First-principles data

2H-SiC (P63mc), started as wurtzite by PBE → energy relative to the P63mc (form 1) structure 3.52 meV/atom
Ga₂O₃ (R3m), using the Al₂O₃ cell parameters by PBEsol → lowest optical phonon at the zone centre (negative if imaginary) 136.6 cm⁻¹